Computed values

SiF3CH3 surface species on a NbSi2(10-12) slab with silicon termination / r²SCAN+rVV10//rev-vdW-DF2 (remark: the same calculation in rev-vdW-DF2 missed its lab check) / chemisorption or physisorption energy (negative if bound): -0.33 eV / ΔE_form (ref. CH4(g), SiH4(g), HF(g), H2(g)): -4.45 eV
O2 molecule at an interstitial site in amorphous InGaZnO with an In:Ga:Zn ratio of 1:2:1, charge -1, as a superoxide ion, with O bonded to Zn at 2.08 Å, Ga at 2.12 Å, and O bonded to In at 2.44 Å, In at 2.59 Å / r²SCAN (remark: a learned potential made the glass) / distance between the two bonded oxygen atoms: 1.320 Å / largest harmonic vibrational wavenumber with only the defect atoms free to move: 1189 cm^-1 / average Bader effective charge of the O in question: -0.41 e
bare W(110) slab, reaction HfCp(NMe2)3 → C11H22HfN3* + H* (by C-H scission; HfCp(NMe2)3 = (cyclopentadienyl)tris(dimethylamido)hafnium) at a full inhibitor layer of butanethiol (bound by BuSH → C4H9* + S* + ½ H2; 2.7 per nm²), less one molecule per cell,, 1.48 nm² slab cell, gas phase at 10 Pa / transition-state theory on r²SCAN+rVV10 (remark: not checked against measurements; an unconfirmed saddle; with estimated vibrations) / E_a(from adsorbed state, 250 °C) in the Arrhenius rate law: 0.39 eV / log10 of the prefactor of the reaction from the adsorbed state in s⁻¹ at 250 °C: 13.1 / lg(k/s⁻¹) for the reaction starting from the adsorbed state, 250 °C: 9.4 / log10(k_−1/s⁻¹) for the reverse step at 250 °C: 2.4 / log10 of the reaction probability at 250 °C: -1.3
a-InGaO (In:Ga = 2:1), In atom (with a share of the trapped electrons; neighbours O at 2.18, 2.18, 2.18 and 2.21 Å; nearest metal In at 2.82 Å; 1.88 Å from the defect) at an O vacancy holding one H (charge -1; as H on metal; the missing O was bonded to 2 In and 1 Ga; nearest metals In at 1.4 Å, In at 1.9 Å, Ga at 2.2 Å, In at 3.4 Å and In at 3.4 Å) / r²SCAN (remark: not checked against measurements; a learned potential made the glass; metals trap two of the electrons, and in HSE06 such forms are almost never as stable as charge +1; without the cell's charged background, about 0.2 eV higher per unit of positive charge; with the core hole its sign may differ) / initial-state In 1s core-level binding energy shift relative to the In average in the defect-free film: 0.27 eV / initial-state In 1s core-level binding energy shift relative to the same atom in the defect-free structure: 0.59 eV
dehydrated amorphous SiO2 with 1.4 free OH groups per nm² and strained, exposed Si atoms, reaction [C6H6N]* + Ru(tmm)(CO)3 → [C6H6N]Ru(tmm)(CO)2* + CO (Ru(tmm)(CO)3 = tricarbonyl(trimethylenemethane)ruthenium) at a full inhibitor layer of aniline (bound by aniline → C6H6N* + H*; 1.4 per nm²), less one molecule per cell,, surface cell area 1.45 nm² / r²SCAN+rVV10 (remark: an unconfirmed saddle; one patch of a glass that a learned potential made; the slab has a lower form) / Bader charge on the reacting N atom in the transition state: -1.60 e / Bader charge on the reacting Ru atom in the transition state: 0.81 e / Bader charge on the reacting C atom in the transition state: 1.14 e
the reaction cyclo[CH(Si)CHCHCHCH]* → (Cp)* + Si* on Si-terminated NiSi2(111) / harmonic transition-state theory on rev-vdW-DF2 (remark: this method missed its lab check on barriers) / log10 of the rate constant of the forward reaction in s⁻¹ at 200 °C: 5.5 / log10 of the rate constant of the forward reaction in s⁻¹ at 300 °C: 7.1 / log10 of the rate constant of the forward reaction in s⁻¹ at 400 °C: 8.2 / lg(k_rev/s⁻¹) at 300 °C, site-normalised, unit coverages: 3.8
amorphous form of InGaZnO4, O atom (bonded to 2 In and 1 Zn; 3.68 Å from the defect) at an O vacancy (charge 0; the missing O was bonded to 3 In; nearest metals In at 1.7 Å, In at 1.8 Å, In at 2.1 Å, Zn at 3.1 Å and In at 3.2 Å) / LAK on r²SCAN geometries (remark: such values missed their lab check; a learned potential made the glass) / ¹⁷O quadrupole coupling constant (C_Q): 3.18 MHz
Ir interstitial in a-W36Si14N50, seeded in the largest open-volume sites and relaxed, site-averaged / PBEsol on r²SCAN geometries (remark: the same calculation in r2SCAN missed its lab check; a learned potential made the glass; other atoms move most in some hops; the glass settled further at some sites; single hops understate the barrier to diffusion) / smallest single-jump activation barrier: 1.15 eV / E_sol at the TS of the minimum-barrier hop (vs. bulk Ir): 1.61 eV
gas-phase dissociation MoCl5(NHMe)⁺ → MoCl5⁺ + NHMe / ωB97M-V//ωB97X-D3(BJ) (remark: not checked against measurements; the ion is at best metastable) / ΔE of dissociation at 0 K: 1.70 eV
amorphous hydrogenated silicon carbonitride (a-SiCN:H) containing 39 at.% hydrogen (Si36N22C28H54 model), reaction Si-CH3 + NH3 → Si-NH2 + CH4 of one molecule with one Si-CH3 bond, minimum from a search over such bonds / PBE0-D3(BJ) on r²SCAN+rVV10 geometries (remark: barely checked against measurements; the glass is a bond-switching model; probably about 0.2 eV too low, to judge by coupled cluster on molecules) / energy of the activated complex relative to the free gas and the bare glass: 1.57 eV
Ruddlesden-Popper form of Sr4Hf3O10, relaxed to zero stress / HSE06 on r²SCAN+rVV10 geometries (remark: not checked against measurements; the Ruddlesden-Popper cell can't hold tilts that may lower it) / energy relative to 3 perovskite SrHfO3 + 1 rock-salt SrO: 47.0 meV per formula unit
water attack that cleaves the Zr–N bond of the oxidized zirconium nitride surface model ZrF3-NHZr(OH)3 in an aqueous medium, hydrolysis in pure water, 3 additional explicit water molecules / r²SCAN-D4/SMD//B3LYP-D4 (remark: this method missed its lab check; the change with temperature is unreliable; the metal has fewer neighbors than in many solids, so may react far more easily than its film; the metal may hold too few waters; ωB97M-V's barriers on metals are below measured ones; forms with a further bridge, which can be much lower, were left out) / log₁₀(k_TST/s⁻¹) per bond (pure H₂O, 80 °C): 2.6 / log₁₀(k_TST/s⁻¹) per bond (pure H₂O, 160 °C): 4.5
germanium-doped InP (F-43m) with a dopant concentration of 6.1×10²⁰ atoms/cm³ (3.12% of the phosphorus replaced), periodically arranged neutral impurities, cell dimensions from r2SCAN+rVV10 for the undoped crystal, no spin-orbit interaction / LAK on r²SCAN geometries (remark: not checked against measurements) / penetration of the Fermi level into the valence band of the impurity-free host with as many holes in a uniform negative background: 0.165 eV
amorphous Ga2O3 network, one H2 molecule / r²SCAN+rVV10 (remark: not checked against measurements; a learned potential made the glass; for the intact gas, which may also react with the glass) / median permeation barrier over 5 cells (highest point on the lowest-barrier path through the glass, relative to the free gas): 1.80 eV / ZPE-corrected permeation barrier (highest point on the lowest-barrier path through the glass, relative to the free gas, median of 5 cells): 1.97 eV
the reaction SiN* → N* + Si* on Ni-terminated δ-Ni2Si(100) (axes b < a < c) / harmonic transition-state theory on RPBE//rev-vdW-DF2 (remark: the surface itself rearranges) / lg(k_rev/s⁻¹) at 300 °C, site-normalised, unit coverages: 6.5
bixbyite In2O3 (Ia-3, #206), Mg substitutional on In complexed with an In vacancy defect, charge -1, spin 1/2, on the In site with 6 O at a mean 2.18 Å and the In site with 6 O at a mean 2.19 Å, about C1 symmetry, nucleus: In with 6 O at 2.11 to 2.47 Å, 2.47 Å from the atom with the most spin / r²SCAN on HSE06 geometries (remark: the isotropic part lacks core polarization) / ¹¹⁵In isotropic hyperfine constant: -43.3 MHz / axial component of the ¹¹⁵In hyperfine tensor, (A∥ − a_iso)/2: -0.46 MHz
tetragonal CuAl2 (I4/mcm, #140), O at a vacancy trap on the Cu sublattice, O adjacent to 4 Al, relative to the defect-free crystal and gas-phase O2, pure Cu as reservoir for the removed Cu / r²SCAN (remark: not checked against measurements) / dissolution energy neglecting zero-point vibrations: -2.99 eV / ZPE-corrected solution energy: -2.97 eV
beta-Si3N4, Hg substitutional on Si, lowest formation energy configuration for each q / DD-r²SCAN (remark: not checked against measurements) / (−/0) defect level above the top of the valence band: 1.48 eV / ∂(ε(0/-1) − E_VBM)/∂P: -5 meV/GPa / d(E_C − E_T)/dp, 0/-1 level: 19 meV/GPa
lanthanum-doped zinc blende Al0.75Sc0.25N, 16.7 at.% on the cation sublattice, zero stress, one Al28Sc12La8N48 special quasirandom structure (SQS) / LDA (remark: not checked against measurements) / energy relative to the wurtzite phase: 76.7 meV per formula unit
N adatom on Ni/Si-terminated NiSi(111) / rev-vdW-DF2 / minimum adsorbate–surface N–Si distance: 1.78 Å
appearance of B⁺ from gas-phase BF under electron impact (co-products: F + 2 e⁻) / CCSD(T)//ωB97X-D3(BJ) (remark: not checked against measurements) / thermodynamic threshold energy at 0 K: 15.99 eV
Al_In with added H near the a-HfO2/a-In2O3 interface, distance from interface 1 into the amorphous In2O3: 6.7 Å / HISS (remark: one site in one model; shallow levels aren't counted) / most stable charge state over the full E_F range of the a-In2O3 bandgap: 1 e
4H-SiC (P6_3mc, #186), O substitutional on C complexed with a Si vacancy defect, 4H polytype, charge -1, spin 1/2, on the hexagonal site of C and the quasi-cubic site of Si, about C1 symmetry, nucleus: C with 3 Si at 1.78 to 1.80 Å, 3.33 Å from the atom with the most spin / r²SCAN on HSE06 geometries / Voronoi spin population of the atom: 0.050 electrons
t-ZrO2 (P42/nmc), +1% biaxial strain relative to the polar phase's (001) plane, lowest-energy orientation for this phase / PBEsol (remark: not checked against measurements) / calculated energy band gap: 4.1 eV
the reactant complex of the gas-phase abstraction Ni(tmeda)Cl2 + CH3 → Ni(CH3N(CH3)CH2CHN(CH3)CH3)Cl2 + CH4, doublet; tmeda: tetramethylethylenediamine / ωB97M-V//ωB97X-D3(BJ) (remark: not checked against measurements; spin-contaminated) / relative enthalpy ΔH at 298 K (isolated reactants taken as zero): 22.9 kJ/mol
the gas-phase dissociative ionization e⁻ + SnH2(iPr) → SnH(iPr) + H⁺ + 2 e⁻ / PBE0-D3(BJ)//ωB97X-D3(BJ) (remark: not checked against measurements) / thermodynamic threshold energy at 0 K: 15.66 eV
interstitial O in a stack of monoclinic HfO2(001) between Ti3AlC(001) electrodes, 2.1 Å from the electrode's outer plane at interface 2, 7.5×10¹³ per cm² / HSE06 (remark: one site in one model; run without spin) / Bader electron transfer from the defect to the electrode: -0.49 / Bader charge of the O atom: -1.40 e
CH3C(CH3)N* → CH3C(CH2)N* + H* on the Si-terminated TaSi2(10-12) surface / r²SCAN+rVV10//rev-vdW-DF2 (remark: the same calculation in rev-vdW-DF2 missed its lab check) / forward barrier E_a,fwd, referenced to the adsorbed reactant: 1.24 eV
tetragonal SrTiO3 (I4/mcm, #140), oxygen–strontium divacancy, charge +1, spin 1/2, on the O site with 4 Sr and 2 Ti at a mean 2.49 Å, about C1 symmetry, nucleus: Ti with 5 O at 1.76 to 1.93 Å, 1.93 Å from the atom with the most spin / PBEsol on HSE06 geometries (remark: this charge is never the stable one; some of the distortion may be the host's own) / isotropic hyperfine parameter a for ⁴⁷Ti: 4.07 MHz / ⁴⁷Ti anisotropic hyperfine coupling b (A∥ = a + 2b): 0.10 MHz / ⁴⁷Ti quadrupolar coupling constant: 51.5 MHz / Voronoi spin population of the atom: -0.029 electrons
rutile-type TiO2, (100) film at +1% biaxial strain, space group Pnnm / LDA (remark: not checked against measurements) / strain energy E_strain relative to the zero-stress cell: 6.3 meV per formula unit / ⟨σ_∥⟩ (tension positive): 3.3 GPa
a-InGaO (In:Ga = 3:1), O atom (bonded to 4 In; 2.66 Å from the defect) at an O vacancy holding one H (charge +1; as H on metal; the missing O was bonded to 3 In; nearest metals In at 2.0 Å, In at 2.1 Å, In at 2.2 Å, In at 3.7 Å and In at 3.7 Å) / HSE06 on r²SCAN geometries (remark: such values missed their lab check; a learned potential made the glass) / ¹⁷O quadrupole coupling constant (C_Q): -2.63 MHz
the gas-phase dissociative ionization e⁻ + RuCp(CO)2 → RuCp(CO) + CO⁺ + 2 e⁻ / PBE0-D3(BJ)//ωB97X-D3(BJ) (remark: not checked against measurements) / thermodynamic threshold energy at 0 K: 16.42 eV